{"formula": "LaNiO4", "sg": "P-1", "case": "+2% uniaxial strain along [001]", "xc": "PBEsol", "computed E_gap [eV]": 0.00}
{"formula": "VPd", "sg": "Pmma", "case": "+1.5% uniaxial strain along [100]", "xc": "HSE12", "computed E_gap [eV]": 0.00}